First-principles data

r²SCAN run on Ta6Ru5Rh [No. 12] finished: formation energy per atom = -0.43 eV/atom
r²SCAN run on Zr2Ni4ZnAl [No. 164] finished: average volume per atom = 14.4 Å3/atom
r²SCAN run on Mn2Zn5Ga [No. 55] finished: elastic stiffness constant C44 = 74.6 GPa, elastic stiffness constant C55 = 55.5 GPa, elastic stiffness constant C66 = 52.9 GPa
r²SCAN run on CaAg5SbO6 [No. 163] finished: Vzz(Ca) = 3.35 ×10²¹ V/m², EFG asymmetry parameter η at the Ca site = 0.00, Ca quadrupolar coupling constant CQ (absolute value) = 3.30 MHz, maximum calcium nuclear quadrupole resonance (NQR) frequency = 0.708 MHz, Vzz(Sb) = -0.119 ×10²¹ V/m², EFG asymmetry parameter η at the Sb site = 0.00